Calculated properties

## Li3S4V (P-43m, no. 215)
HSE06 results
calculated lowest direct bandgap: 3.27 eV

## Li2CN2 (I4/mmm)
r2SCAN+rVV10 results
calculated lowest direct bandgap: 3.93 eV

## strontium diazide (Fddd, no. 70)
HSE06 results
calculated lowest direct bandgap: 5.05 eV

## Br4Cs3Rb (Im-3m, no. 229)
HSE06 results
calculated lowest direct bandgap: 5.51 eV